HSE gives the (10-10) surface of Ba6Pt2Au (P-31m, trigonal) (t_film = 13.7 Å) (remark: doubtful: it includes the strain energy of another functional's geometry) an E_surf of 0.49 J/m2.